First-principles data

At the DFT (r2SCAN) level, MgWO4 (space group Pbcn) shows a mean Bader basin volume (Mg) of 4.8 Å³, a mean Bader basin volume (W) of 8.9 Å³ and a mean Bader basin volume (O) of 13.3 Å³.

At the r2SCAN+U level, MnCrTeO6 (space group C2/c) shows a mean spins with what they induce (Mn) of 4 μB and a mean spins with what they induce (Cr) of 3 μB.

At the DFT (r2SCAN) level, TaNb2Rh5 (space group Pbam) shows a field gradient Vzz (Ta) of 6.71 ×10²¹ V/m², a field gradient's asymmetry (Ta) of 0.83, a quadrupole coupling size (Ta) of 515 MHz, a highest NQR line (Ta) of 102 MHz, a field gradient Vzz (Nb) of -0.87 ×10²¹ V/m² and a field gradient's asymmetry (Nb) of 0.67.

At the r2SCAN + SOC level, tetragonal Ca2MnTiO6 (space group I4/m) shows a magnetic anisotropy constant of -0.025 MJ/m³ and a magnetic anisotropy energy of -0.017 meV per magnetic atom.